We ran r2SCAN on monoclinic CsLuS₂O₈ [C2/m, monoclinic] (+1.5% biaxial strain parallel to (100)) and found that its electron effective mass is 0.55 mₑ.
We ran LDA on TiSiC2 [P3m1] and found that its electron effective mass is 0.89 mₑ.
When NaBiO3 [R3c] (started as R3c) is calculated with LDA, the electron effective mass is 0.52 mₑ.
When SiO2 [Cc] (-3.6% uniaxial strain along [010], other dimensions held) is calculated with PBEsol, the electron effective mass is 0.55 mₑ. In the lab, SiO2 (amorphous) shows an electron mass of 0.5 m_e (film, tunnelling effective mass, thermally grown thin oxide, Fowler-Nordheim tunnelling).